First-principles data

compound  method  conduction band offset ΔE_c (positive if lower in Al₀.₁₂₅Ga₀.₈₇₅As) [eV]  valence band offset ΔE_v (positive if lower in In₀.₃₁₂₅Al₀.₆₈₇₅P) [eV]  calculated bandgap of Al₀.₁₂₅Ga₀.₈₇₅As [eV]  calculated bandgap of In₀.₃₁₂₅Al₀.₆₈₇₅P [eV]
Al0.125Ga0.875As/In0.3125Al0.6875P on GaAs(001)  HSE06 + spin-orbit coupling  -0.0789  0.726  1.44  2.09